Calculated properties

We ran DFT (PBEsol) on monoclinic Ge₃SnSi₂N₈ in #6 and found that its mixing energy relative to Ge₃Si₃N₈ and Ge₃Sn₃N₈ in the P6̄ structure is 53.42 meV/atom.